Computed values

NaBiTi2O6 [Pmc21] | an optimally tuned hybrid (PBE-based) | tuned SR EXX fraction 19.1 % | Wannier function spread (tuning orbital) 1.60 Å²
YCuZnSi2 [I-4m2, tetragonal] | GGA-PBE | ρ 5.50 g/cc | cohesive energy Ec 4.06 eV/atom | density of states at the Fermi level 0.34 per eV per atom
FeAl2S4 [P-3m1] | r²SCAN+rVV10 | ΔHf -1.01 eV/atom
Li2V5F12 [C2/m, monoclinic] | r²SCAN+rVV10 | V/N 11.6 A^3/atom
brownmillerite-type Ca2CoAlO5 | r²SCAN+U | ΔHf -2.75 eV/atom
Ba3Sn2O5S2 [I4/mmm, tetragonal] | r²SCAN | ΔHf -2.28 eV/atom
RbSbTe2 [R-3m, rhombohedral] | r²SCAN | ρ 5.09 g/cc | E_hull (compound itself excluded from the hull) 13 meV/atom | cohesive energy Ec 2.57 eV/atom
MgAl2Se4 [I-4, tetragonal] | r²SCAN+rVV10 | ΔHf -1.15 eV/atom
Ag2GaBS4 [I-4] | GGA-PBE | net magnetic moment μ 0.00 μB per atom
GdMn2PN [Cmcm] | r²SCAN | calculated bandgap 0.00 eV
Ni3TlSnS2 [R-3m, rhombohedral] | r²SCAN | ρ 7.91 g/cc | E_hull (compound itself excluded from the hull) 40 meV/atom | cohesive energy Ec 3.95 eV/atom | density of states at the Fermi level 0.42 per eV per atom
Ti2Cu4Zn [R-3m] | r²SCAN | ρ 7.45 g/cc | E_hull (compound itself excluded from the hull) 52 meV/atom | cohesive energy Ec 3.89 eV/atom | density of states at the Fermi level 0.55 per eV per atom
EuZrNbB6 [P6mm] | r²SCAN | bulk modulus B 209 GPa
Ca3WO6 [P21/c] | r²SCAN | calculated direct gap Eg^dir 3.87 eV
Fe(OH)2Cl [C2/m] | r²SCAN+rVV10 | ρ 2.90 g/cc | E_hull (compound itself excluded from the hull) 35 meV/atom | cohesive energy Ec 4.01 eV/atom
LiSnF3 [R-3, rhombohedral] | HSE06+D3 | V/N 15.1 A^3/atom
LuMg3 [R-3m, rhombohedral] | r²SCAN | ρ 4.26 g/cc | E_hull (compound itself excluded from the hull) 19 meV/atom | cohesive energy Ec 2.39 eV/atom | density of states at the Fermi level 0.77 per eV per atom
LaScSe3 [Pnma, orthorhombic] | r²SCANh | calculated bandgap 0.71 eV
Mg3Zr5Ni2Cd2 [F-43m, cubic] | r²SCAN | V/N 20.4 A^3/atom
LaRu3As2 [P6/mmm, hexagonal] | r²SCAN | V/N 17.5 A^3/atom
La2MnGaO6 [C2/m, monoclinic] | r²SCAN | ρ 6.88 g/cc | E_hull (compound itself excluded from the hull) 23 meV/atom | cohesive energy Ec 6.06 eV/atom
CoRu2Ga2Al [P4/mmm, tetragonal] | r²SCAN | modulus of elasticity in shear 103 GPa | Young's modulus 264 GPa
TiFe4Co5 [P4/m, tetragonal] | r²SCAN | site magnetic moment (max.) 3.12 μ_B | net magnetization 1.99 T | magnitude of the spin polarization at the Fermi level 13 % | min(E_non-FM) − EFM 215 meV per magnetic atom
MnHg8O [C2/m] | GGA-PBEsol | site magnetic moment (max.) 3.47 μ_B | net magnetization 0.00 T | magnitude of the spin polarization at the Fermi level 0.0 % | min(E_non-FM) − EFM -128 meV per magnetic atom